First-principles data

| formula | symmetry | case | method | surface energy σ [J/m2] |
|---|---|---|---|---|
| (10-10)-oriented Ge2V3W3 surface | R32 | 3.9 Å thick layer | DFT (r2SCAN) | 2.58 |